At the DFT (PBEsol) level, Co₃Ir₄V in No. 139 shows a C13 of 215.7 GPa, a C33 of 465.2 GPa, a C44 of 226.5 GPa, a highest spin magnetic moment among all atomic sites of 0.797 μB, a Hill-averaged Poisson ratio of 0.237 and a vL (polycrystal) of 5.614 km s⁻¹. At the HSE06 hybrid DFT level, Al₂Rh₂Si in No. 164 shows a volume of 15 Å3/atom. According to OFR2, B1 cadmium(II) selenide (+0.75% uniaxial strain along [001]) has a calculated bandgap energy of 0.0 eV. When unstrained CdSe (P63mc) is measured, the band gap is 1.7 eV (300 K). At the DFT (PBEsol) level, Ru₃Cr in No. 221 (on the lattice of CrCo3) shows a mean nearest-neighbour distance of 2.426 angstrom and an average distance from the Ru site to its 12 nearest neighbors of 2.426 angstrom. According to rev-vdW-DF2, InAlSb2 in R3m (+2% biaxial strain in the (0001) plane) has a lowest Γ-point phonon frequency excluding acoustic modes (imaginary reported as negative) of 35.94 cm-1. At the EV93 level, PdScLiGe in No. 215 (-1.5% biaxial strain in the (111) plane) shows an electronic density of states near the Fermi level (within about 0.4 eV) of 0.458 states/eV per atom. At the HSE06 hybrid DFT level, Tl₂La₄O in No. 139 shows a calculated bandgap energy of 0.0 eV. At the r2SCAN meta-GGA level, LaO₂ in No. 12 shows a volume of 15 Å3/atom. At the r2SCAN meta-GGA level, La2Ga2In2O in I4/mmm shows a volume of 25 Å3/atom. According to rev-vdW-DF2, perfluoromethane phase II (at 1 GPa) has a calculated minimum direct band gap of 9.501 eV. At the r2SCAN+D3(BJ) level, SnTaS₄ in No. 187 shows a volume of 21 Å3/atom. According to DFT (PBEsol), Fr₂AsOF₅ in No. 107 (-2.4% uniaxial strain along [110], other dimensions held) has an electron band mass of 0.75 mₑ. At the HSE06 hybrid DFT level, Sn₃P₂Se₆ in No. 147 (remark: doubtful: it includes the strain energy of another functional's geometry) shows a heat of formation of -0.2 eV atom⁻¹. According to BEEF-vdW, CsMnOsO6 in P-31m has an electronic density of states near the Fermi level (within about 0.4 eV) of 0.406 states/eV per atom, a degree of spin polarisation around EF of 23.97 % and a highest spin magnetic moment among all atomic sites of 1.859 μB. According to r2SCAN+D3(BJ), BSeS in No. 2 has a heat of formation of -0.3 eV atom⁻¹. At the Stillinger-Weber (force field) level, ZnHgSTe in No. 160 shows a lowest Γ-point phonon frequency excluding acoustic modes (imaginary reported as negative) of 60.01 cm-1.